Computed values

Compound & Functional & Remark & Result \\
\hline
Σ7 (111) twist grain boundary in Cu with a vacancy at its most open site & PET-MAD (a learned potential) & - & per-defect segregation energy -0.496 eV; GB energy 0.656 J/m^2; grain boundary expansion 0.278 angstrom \\
O2 on a monolayer of Os on Zn(0001), with oxygen at 3/4 ML & BEEF-vdW (Quantum ESPRESSO) & - & E$_{a}$ for O$_{2}$ dissociation 1 eV; dissociative chemisorption energy ΔE$_{diss}$ of O$_{2}$ -2.01 eV \\
oxygen on Ru_ML/Ir(111) & the mean of r2SCAN and BEEF-vdW & may be unconverged & work function change at 1/4 ML 0.17 eV \\
Σ = 11 (113) CSL boundary in cobalt (2-fold simulation cell) with Si in place of the tightly packed Co atom and N inserted in void 1 & PET-OMATPES (a learned potential) & - & per-defect segregation energy -0.259 eV; GB energy 0.188 J/m^2; grain boundary expansion 0.805 angstrom \\
(11-21) ruthenium grain boundary decorated with S interstitials in voids 1 and 2 and S substitutions on both the dilated and compressed lattice sites & r2SCAN (VASP, on a learned potential's structure, mesh ang: 32) & - & per-defect segregation energy -1.90 eV; GB energy -4.78 J/m^2 \\
Σ9(114) grain boundary in Cu with substitutional S at the loose site and a vacancy at the tight site & LDA (SIESTA, on a learned potential's structure, single-ζ) & - & specific resistance 0.5092 fΩ m² \\
O→Si⁴⁺→O hop of O in a-SiO$_{2}$ (sample C, site 60, θ(Si-O-Si) = 131° and 129°) & HSE06 (VASP, on a learned potential's structure) & - & formation energy with the atom's chemical potential taken in crystalline Si 4.35 eV; reaction energy of the hop 0.154 eV \\
Rh Σ5(210) GB with S and F interstitials at sites 1 and 2, respectively & PET-MAD (a learned potential) & - & per-defect segregation energy -1.82 eV; GB energy -2.24 J/m^2; grain boundary expansion 1.64 angstrom \\
oxygen on the (111) face of aluminum after a 300-langmuir dose of O$_{2}$ at 600 K & kinetic Monte Carlo on r2SCAN (our DFT code) & - & oxygen coverage 0.98 ML \\
Ru (10-12) GB with O_i at site 1 in a 2× cell & PET-MAD (a learned potential) & - & per-defect segregation energy -0.543 eV; grain boundary expansion 0.260 angstrom \\
P diffusion jump across site 19 along the 143° Si3+–O–Si4+ linkage in model A of the (110) Si/SiO$_{2}$ interface at a strain of -1.2% & PET-MAD (a learned potential) & - & reaction energy of the hop 0.272 eV; activation energy for migration 0.546 eV \\
a Σ11(113) grain boundary in Rh with P for its tight atom, in a 2-fold cell & PET-MAD (a learned potential) & - & per-defect segregation energy -0.291 eV; GB energy 0.237 J/m^2; grain boundary expansion 0.737 angstrom \\
O–Si(IV)–O hop of sulfur around site 107 (∠Si–O–Si = 143° and 138°) in model B of amorphous SiO$_{2}$ at an applied strain of +8.0% & PET-MAD (a learned potential) & - & reaction energy of the hop -1.96 eV; activation energy for migration 0.775 eV \\
interstitial S in the amorphous film of an a-Ti$_{0.50}$(Si,Ge)0.50/Si$_{0.5}$Ge$_{0.5}$ contact (site 2, 1 Ti, 2 Ge and 2 Si neighbors, sample 5) & r2SCAN (VASP, relaxed) & - & segregation energy with respect to a bulk site -3.12 eV; Φ$_{Bn}$ shift 0.0288 eV; added volume ΔV from the dopant 10.7 Å³ \\
O/Pt(1 ML)/Ir(111) (1000 L O$_{2}$ dosed at 350 K) & kinetic Monte Carlo on r2SCAN (our DFT code) & - & oxygen coverage 0.00 ML \\
Ru (21-30) GB (configuration 2) with a vacancy at its compressed site & r2SCAN & - & per-defect segregation energy -0.933 eV; GB energy 2.91 J/m^2; grain boundary expansion 0.587 angstrom; specific resistance 1.360 fΩ m² \\
arsenic jump along O–Si(IV)–S, with sulfur replacing oxygen, at the interface between Si(110) and SiO$_{2}$ at a strain of -5.0% (site 25 of model E, Si–O–Si angles of 157° and 138°) & r2SCAN (VASP, relaxed, arrangements: 3, spin orbit: False) & - & formation energy with the atom's chemical potential taken in crystalline Si 3.11 eV; reaction energy of the hop -0.642 eV \\
gallium dopant replacing silicon at site 4 of atomic plane 4 (coordinated by 4 Si) at the interface between silicon and amorphous Ti$_{0.50}$Si$_{0.50}$, sample 7 & r2SCAN (VASP, relaxed) & - & segregation energy with respect to a bulk site -0.517 eV; Φ$_{Bn}$ shift 0.637 eV; added volume ΔV from the dopant 1.24 Å³ \\
structure 2 of the Mo Σ11(332) boundary with S occupying interstice 1 & LDA (SIESTA, unrelaxed, minimal basis) & - & specific resistance 0.555 fΩ m² \\
As for Si in plane 1 (site 3, with 4 Ti and 2 Si as neighbours) at a contact of amorphous Ti0.50Si0.50 on Si, sample 14 & HSE06 with spin–orbit coupling & - & segregation energy with respect to a bulk site -0.88 eV; Φ$_{Bn}$ shift -0.0475 eV \\
selenium incorporated in the film on the Si site surrounded by 2 Ti and 4 Si atoms (site 1) in wide sample 4 of silicon contacted with amorphous Ti$_{0.50}$Si$_{0.50}$ & r2SCAN & - & added volume ΔV from the dopant 5.70 Å³; residual energy following removal of the dopant impurity -0.020 eV; residual volume change after dopant removal (absolute value) 1.9 Å³ \\
(20-23) grain boundary in Ru with S in hole 1 and C in hole 3 and S for its roomy atom and its tight atom taken out & PET-MAD (a learned potential) & - & per-defect segregation energy -1.09 eV; GB energy 0.402 J/m^2; grain boundary expansion 1.42 angstrom \\
oxygen on a monolayer of Mg on Pb on Mg(0001) at +6% strain & r2SCAN (our DFT code, free layers: 2, k points: 12, layers: 4, spin orbit: False) & - & oxygen adsorption energy (θ = 1/4 ML) -4.55 eV; ΔE$_{ads}$(O, 1/4 → 1/2 ML) -4.79 eV \\
Si migration along Si³⁺–O–Si⁴⁺ at the Si(110)/SiO$_{2}$ interface (model D, crossing 32, Si–O–Si angle 178°) & PET-MAD (a learned potential) & - & reaction energy of the hop 0.168 eV; activation energy for migration 0.62 eV \\
Ge migration along the Si⁰-Si¹⁺-O path at the Si(110)/SiO$_{2}$ interface (model D, entry 8: Si-Si bond length 2.36 Å, Si-O-Si bond angle 127°) & PET-MAD (a learned potential) & - & formation energy with the atom's chemical potential taken in crystalline Si 4.01 eV; activation energy for migration 0.00867 eV \\
Mg hopping along O-Si⁴⁺-O in amorphous SiO2, model A (around 40: Si-O-Si 128° and 128°) with charge +2 & HSE06 (CP2K, on relaxed structures, mesh: 1) & - & formation energy ΔE$_{f}$ w.r.t. the atom in c-Si and a host carrying the same net charge -12.2 eV; reaction energy of the hop 0.840 eV \\
Cu Σ7(111) twist GB with Si_Cu at the compressed site & PET-MAD (a learned potential) & - & per-defect segregation energy -0.0670 eV; GB energy 0.342 J/m^2; grain boundary expansion 0.410 angstrom \\
O adlayer on a monolayer Ru film atop Zn on Ag(111) under an imposed strain of -2% & PET-MAD (a learned potential) & - & oxygen adsorption energy (θ = 1/4 ML) -4.70 eV; ΔE$_{ads}$(O, 1/4 → 1/2 ML) -4.01 eV; oxygen adsorption energy for the coverage step from 1/2 to 1 ML -3.33 eV; ν(O–surface) at 1/4 ML coverage 489 1/cm \\
O–Si⁴⁺–O hop of boron around site 15 (∠Si–O–Si = 134° and 142°) in model C of a thick, rough Si(001)–SiO$_{2}$ interface with a net charge of +1 & PET-MAD (a learned potential) & - & reaction energy of the hop 0.349 eV; activation energy for migration 3.08 eV \\
sulfur diffusion step in non-crystalline SiO$_{2}$ following O–Si⁴⁺–CH$_{2}$ (structural model E, CH$_{2}$ substituting for O, around 31: Si–O–Si = 120° and 120°) & PET-MAD (a learned potential) & - & formation energy with the atom's chemical potential taken in crystalline Si 1.33 eV; activation energy for migration 1.29 eV \\
a Σ9(221) grain boundary in Cu with O in hole 1 and S for its tight atom & PET-MAD (a learned potential) & - & per-defect segregation energy -0.536 eV; GB energy -0.0209 J/m^2; grain boundary expansion 1.28 angstrom \\
Cu Σ5(210) GB with interstitial C (site 1) in a 2× supercell & r2SCAN & - & per-defect segregation energy -0.894 eV; GB energy 0.507 J/m^2; grain boundary expansion 0.447 angstrom; specific resistance 0.4033 fΩ m² \\